## Co1 Cr2 O5 (space group #15)
GGA-PBE results
magnetic moment: 0.6 μ_B/atom